First-principles data

Calculations on the reaction O-H* + Hf(NMe2)4 → O-Hf(NMe2)3* + HNMe2 (Hf(NMe2)4 = tetrakis(dimethylamido)hafnium) at a full inhibitor layer of bis(dimethylamino)dimethylsilane (bound by SiMe2(NMe2)2 + H* → SiC4H12N* + C2H7N; 2.1 per nm²), less one molecule per cell, on amorphous SiO2 with 4.1 OH per nm² (1.45 nm² cell, gas at 10 Pa) with transition-state theory on r²SCAN+rVV10 (remark: not checked against measurements; from a constrained structure, not a true saddle; one patch of a glass that a learned potential made; the reference layer relaxed to a lower form; the slab has a lower form; with estimated vibrations) yield a log10 of the site-normalised net rate (s⁻¹) at 150 °C, parallel reactions not considered of 1.2, a log10 of the site-normalised net rate (s⁻¹) at 250 °C, parallel reactions not considered of -0.1 and a log10 of the site-normalised net rate (s⁻¹) at 350 °C, parallel reactions not considered of -0.9.

Calculations on the reaction MoCl5 → MoCl4* + Cl* at a full inhibitor layer of acetylacetone (enol) (bound by Hacac → C5H7O2* + ½ H2; 2.5 per nm²) on clean Ru(0001) (1.57 nm² supercell, gas pressure 10 Pa) with transition-state theory on optB88-vdW//r²SCAN+rVV10 (remark: not checked against measurements; from a constrained structure, not a true saddle; its electronic state is in doubt; the adsorbed precursor is ionized, so this holds only at about one per cell; the inhibitors move aside, over an unknown barrier; the rate leaves out the wait in a deeper state, so may be far too fast; the top may be a constrained point on the way into the layer; with estimated vibrations) yield a log10 of the site-normalised net rate (s⁻¹) at 250 °C, parallel reactions not considered of 4.1, a log10 of the site-normalised net rate (s⁻¹) at 400 °C, parallel reactions not considered of 4.1 and a log10 of the site-normalised net rate (s⁻¹) at 550 °C, parallel reactions not considered of 4.0.

With transition-state theory on r²SCAN+rVV10, we obtain for the reaction O-H* + Hf(MeCp)2Me(OMe) → O-Hf(MeCp)2(OMe)* + CH4 (Hf(MeCp)2Me(OMe) = methoxo(methyl)bis(methylcyclopentadienyl)hafnium) at a full inhibitor layer of butylphosphonic acid (bound by BuPO3H2 + OH* → PC4H10O3* + H2O; 3.3 per nm²) on amorphous HfO₂ with 6.7 OH/nm² (1.19 nm² supercell, gas pressure 10 Pa) (remark: not checked against measurements; a spectator ligand has slipped on or left its metal; an unconfirmed saddle; one patch of a glass that a learned potential made; the separated products may be too high; with estimated vibrations) a log10 of the site-normalised net rate (s⁻¹) at 150 °C, parallel reactions not considered of -24.8, a log10 of the site-normalised net rate (s⁻¹) at 250 °C, parallel reactions not considered of -21.0 and a log10 of the site-normalised net rate (s⁻¹) at 350 °C, parallel reactions not considered of -18.4.

Calculations on the reaction O-H* + Ru(tmm)(CO)3 → O-Ru(CO)3(tmm·H)* (Ru(tmm)(CO)3 = tricarbonyl(trimethylenemethane)ruthenium) at a full inhibitor layer of (dimethylamino)trimethylsilane (bound by SiMe3(NMe2) + H* → SiC3H9* + C2H7N; 2.7 per nm²), less one molecule per cell, on amorphous WO₃ slab with a surface OH density of 4.1 per nm², modeling the native oxide on tungsten (1.46 nm² supercell, gas pressure 10 Pa) with transition-state theory on r²SCAN+rVV10 (remark: not checked against measurements; a higher saddle may lie on the way; no saddle was found; one patch of a glass that a learned potential made; the product can fall back, so it assumes a further step that takes 1 s; the products lie above the transition state; with estimated vibrations) yield a log10 of the site-normalised net rate (s⁻¹) at 150 °C, parallel reactions not considered of -26.8, a log10 of the site-normalised net rate (s⁻¹) at 250 °C, parallel reactions not considered of -24.4 and a log10 of the site-normalised net rate (s⁻¹) at 350 °C, parallel reactions not considered of -22.7.

With transition-state theory on ωB97M-V//r²SCAN+rVV10, we obtain for the reaction N-[C2H6ClSi]* + Hf(NMe2)4 → N-Hf(NMe2)3* + [C2H6ClSi]NMe2 (Hf(NMe2)4 = tetrakis(dimethylamido)hafnium) at a full inhibitor layer of dichlorodimethylsilane (bound by SiMe2Cl2 + H* → SiC2H6Cl* + HCl; 2.6 per nm²), less one molecule per cell, on amorphous Si3N4 with 4.3 NH2 and 4.3 NH per nm² (1.16 nm² cell, gas at 10 Pa) (remark: not checked against measurements; a higher saddle may lie on the way; an unconfirmed saddle; its edge-sharing tetrahedra may be unusually reactive; one patch of a glass that a learned potential made; the slab has a lower form; with estimated vibrations) a log10 of the site-normalised net rate (s⁻¹) at 150 °C, parallel reactions not considered of -28.6, a log10 of the site-normalised net rate (s⁻¹) at 250 °C, parallel reactions not considered of -24.3 and a log10 of the site-normalised net rate (s⁻¹) at 350 °C, parallel reactions not considered of -21.4.

With transition-state theory on rev-vdW-DF2//r²SCAN+rVV10, we obtain for the reaction HfCl4 → HfCl3* + Cl* at a full inhibitor layer of 2,2,6,6-tetramethyl-3,5-heptanedione (enol) (bound by Hthd → C11H19O2* + ½ H2; 1.3 per nm²), less one molecule per cell, on bare W(110) (1.48 nm² cell, gas at 10 Pa) (remark: not checked against measurements; the product can fall back, so it assumes a further step that takes 1 s; with estimated vibrations) a log10 of the site-normalised net rate (s⁻¹) at 150 °C, parallel reactions not considered of -1.4, a log10 of the site-normalised net rate (s⁻¹) at 250 °C, parallel reactions not considered of -1.1 and a log10 of the site-normalised net rate (s⁻¹) at 350 °C, parallel reactions not considered of -0.8.

Calculations on the reaction [C2F3O2]* + MoCl5 → Cl* + [C2F3O2]MoCl4* at a full inhibitor layer of CF3COOH (bound by CF3COOH → C2O2F3* + ½ H2; 5.6 per nm²), less one molecule per cell, on pristine (100) surface of TiN (1.78 nm² supercell, gas pressure 10 Pa) with transition-state theory on r²SCAN+rVV10 (remark: not checked against measurements; from a constrained structure, not a true saddle; the final products' energy is unknown; with estimated vibrations) yield a log10 of the site-normalised net rate (s⁻¹) at 250 °C, parallel reactions not considered of -15.3, a log10 of the site-normalised net rate (s⁻¹) at 400 °C, parallel reactions not considered of -12.4 and a log10 of the site-normalised net rate (s⁻¹) at 550 °C, parallel reactions not considered of -10.5.

With transition-state theory on rev-vdW-DF2//r²SCAN+rVV10, we obtain for the reaction PH3 → PH2* + H* (with the H going to the surface's O) on amorphous Al₂O₃ with 7.2 OH/nm² (1.11 nm² supercell, gas pressure 10 Pa) (remark: this method missed its lab check on sticking probabilities; includes a surface proton's move; one patch of a glass that a learned potential made; other bonds change too; the product can fall back, so it assumes a further step that takes 1 s; the slab has a lower form) a log10 of the site-normalised net rate (s⁻¹) at 150 °C, parallel reactions not considered of -14.4, a log10 of the site-normalised net rate (s⁻¹) at 250 °C, parallel reactions not considered of -13.7, a log10 of the site-normalised net rate (s⁻¹) at 350 °C, parallel reactions not considered of -13.2 and a log10 of the site-normalised net rate (s⁻¹) at 450 °C, parallel reactions not considered of -12.9.